Simulation summary

* amorphous Si0.51Y0.42Sc0.07O1.13N0.42: DFT-r2SCAN (remark: a learned potential made the glass) formation energy -2.802 eV/atom
* amorphous (La2O3)0.481(SiO2)0.519: DFT-r2SCAN (remark: a learned potential made the glass) formation energy -3.472 eV/atom